DFT results

H_i in a-Sn-Zn-O (Sn:Zn = 1:1), charge +1, as a hydroxyl whose O is bonded to Sn at 2.02 Å, Sn at 2.12 Å, with the next O 1.39 Å from H by r²SCAN (remark: a learned potential made the glass; this method's wavenumbers just missed their lab check) → O-H stretching frequency in the harmonic approximation 2252 cm⁻¹, R_O-H 1.043 Å, Bader charge on H 0.65 e
interstitial H in amorphous In2O3 (in cells of 150 atoms), charge +1, as a hydroxyl whose O is bonded to In at 2.18 Å, In at 2.23 Å, In at 2.27 Å, with the next O 1.59 Å from H by r²SCAN (remark: a learned potential made the glass; this method's wavenumbers just missed their lab check) → O-H stretching frequency in the harmonic approximation 2866 cm⁻¹, R_O-H 1.008 Å, Bader charge on H 0.62 e
interstitial H in amorphous In-Sc oxide (In:Sc = 5:1), charge +1, as a hydroxyl whose O is bonded to Sc at 2.14 Å, Sc at 2.20 Å, In at 2.32 Å, with the next O 1.61 Å from H by r²SCAN (remark: a learned potential made the glass; this method's wavenumbers just missed their lab check) → O-H stretching frequency in the harmonic approximation 2804 cm⁻¹, R_O-H 1.011 Å, Bader charge on H 0.61 e
interstitial H in amorphous Sn-Zn oxide (Sn:Zn = 1:2), charge -1, as a hydroxyl whose O is bonded to Zn at 1.95 Å, Zn at 2.02 Å, Zn at 2.05 Å, with the next O 1.5 Å from H by r²SCAN (remark: a learned potential made the glass; this method's wavenumbers just missed their lab check) → O-H stretching frequency in the harmonic approximation 2679 cm⁻¹, R_O-H 1.017 Å, Bader charge on H 0.63 e
H at an interstitial site in amorphous In-Ga-Sn oxide (In:Ga:Sn = 4:1:1 at. ratio), charge +1, as a hydroxyl whose O is bonded to Ga at 1.92 Å, Sn at 2.37 Å, In at 2.43 Å, with the next O 1.53 Å from H by r²SCAN (remark: a learned potential made the glass; this method's wavenumbers just missed their lab check) → O-H stretching frequency in the harmonic approximation 2651 cm⁻¹, R_O-H 1.020 Å, Bader charge on H 0.64 e
H at an interstitial site in amorphous In-Al-Zn oxide (In:Al:Zn = 3:1:2 at. ratio), charge +1, as a hydroxyl whose O is bonded to In at 2.22 Å, In at 2.23 Å, In at 2.59 Å, with the next O 2.19 Å from H by r²SCAN (remark: a learned potential made the glass; this method's wavenumbers just missed their lab check) → O-H stretching frequency in the harmonic approximation 3692 cm⁻¹, R_O-H 0.969 Å, Bader charge on H 0.57 e
interstitial H in amorphous In-Sn-Zn oxide (In:Sn:Zn = 3:1:2), charge -1, as a hydroxyl whose O is bonded to Zn at 1.97 Å, Zn at 2.11 Å, In at 2.28 Å, with the next O 2.19 Å from H by r²SCAN (remark: a learned potential made the glass; this method's wavenumbers just missed their lab check) → O-H stretching frequency in the harmonic approximation 3693 cm⁻¹, R_O-H 0.968 Å, Bader charge on H 0.57 e
interstitial H in amorphous In-Si oxide (In:Si = 14:1), charge -1, as a hydroxyl whose O is bonded to In at 2.23 Å, In at 2.27 Å, In at 2.39 Å, with the next O 1.72 Å from H by r²SCAN (remark: a learned potential made the glass; this method's wavenumbers just missed their lab check) → O-H stretching frequency in the harmonic approximation 3099 cm⁻¹, R_O-H 0.996 Å, Bader charge on H 0.59 e